According to r2SCAN+rVV10, an unsupported 6-cation-layer (100) slab cleaved from ferroelectric o-ZrO2 (Pca21) (polar axis ∥ c, double-sided NH3 adsorption at 2 per 26 Å² per face) (remark: not checked against measurements) has a mean NH3–cation bond distance for surface NH3 with 1 cation neighbour of 2.49 angstrom, a mean Bader charge of surface μ_1-NH3 of 0.01 e, a mean surface M–(μ_2-O) bond distance of 2.05 angstrom, an average q_Bader of surface O bound to 2 cations of -1.31 e, a mean surface M–(μ_3-O) bond distance of 2.12 angstrom and an average q_Bader of surface O bound to 3 cations of -1.33 e.
At the r2SCAN+rVV10 level, an m-HfO2 (-101) slab in vacuum (P21/c, 8 cation layers) (each surface carrying 1 added NH3 per 35 Å²) (remark: not checked against measurements; sensitive to the arrangement of H) shows an average cation–NH3 bond length for NH3 coordinated to 1 cation on the lower-vacuum-level face of 2.35 angstrom, an avg. Bader charge of 1-fold cation-coordinated NH3 on the slab face with lower E_vac of 0.06 e, a mean bond length of oxygen with 2 cation neighbours on the face of lower vacuum level E_vac of 2.05 angstrom, an average net charge from Bader partitioning for oxygen bonded to 2 cations at the surface with the lower vacuum energy level of -1.30 e, a mean bond length of oxygen with 3 cation neighbours on the face of lower vacuum level E_vac of 2.10 angstrom and an average net charge from Bader partitioning for oxygen bonded to 3 cations at the surface with the lower vacuum energy level of -1.31 e.